{"compound": "missing silicon atom on the C49 HfSi2(001) surface terminated by a mixed hafnium–silicon layer", "system": "ideal truncation of the bulk crystal", "method": "PBEsol + transition-state theory with r2SCAN vibrations", "remark": "the same calculation in r2SCAN missed its lab check on pure metals' adatoms; this ideal face wouldn't be stable in equilibrium", "log10 of the surface-defect hopping diffusivity in cm²/s at 300 °C, transverse to [100]": -21.7, "log10 [δ_sD_s (cm³/s)] across [100], 100 °C, stoichiometric compound": -55.2, "log10 [δ_sD_s (cm³/s)] across [100], 300 °C, stoichiometric compound": -39.0, "log10 [δ_sD_s (cm³/s)] across [100], 400 °C, stoichiometric compound": -34.5}
{"compound": "Si adatom on Mo/Si-terminated A15 Mo3Si(211)", "system": "unreconstructed, termination with the lowest surface energy", "method": "r2SCAN + transition-state theory with r2SCAN vibrations", "remark": "this method missed its lab check on pure metals' adatoms; this ideal face wouldn't be stable in equilibrium", "log10 of the surface-defect hopping diffusivity in cm²/s at 300 °C, transverse to [01-1]": -10.9}
{"compound": "CuAl2 (copper dialuminide)", "space_group": "I4/mcm", "system": "Al_Cu-V_Cu pair", "method": "r2SCAN + transition-state theory with r2SCAN vibrations", "remark": "this method missed its lab check on diffusion in compounds", "log10 of the basal-plane defect diffusion coefficient in cm²/s at 300 °C": -15.3}
{"compound": "Al vacancy on Al/Ta-terminated D022 Al3Ta(112)", "system": "ideal truncation of the bulk crystal", "method": "RPBE + transition-state theory with r2SCAN vibrations", "remark": "the same calculation in r2SCAN missed its lab check on pure metals' adatoms; its lowest form is Ta vacancy plus Ta on Al's site", "log10 of the surface-defect hopping diffusivity in cm²/s at 300 °C, transverse to [11-1]": -16.4, "log10 [δ_sD_s (cm³/s)] across [11-1], 100 °C, stoichiometric compound": -45.9, "log10 [δ_sD_s (cm³/s)] across [11-1], 300 °C, stoichiometric compound": -33.0, "log10 [δ_sD_s (cm³/s)] across [11-1], 400 °C, stoichiometric compound": -29.4}